First-principles data

r2SCAN+rVV10 gives a free-standing (100) slab of tetragonal (P42/nmc) HfO₂ with 8 cation layers (orientation given for a 3.6 × 3.6 × 5.2 Å bulk cell, each surface with 1 NH in place of 1 O per 37 Å²) (remark: not checked against measurements; it may have no barrier to the lower form; only metastable) a mean bond length of N bound to 4 cations (inside the film) of 2.13 Å and a mean Bader charge of N bound to 4 cations (inside the film) of -1.65 e.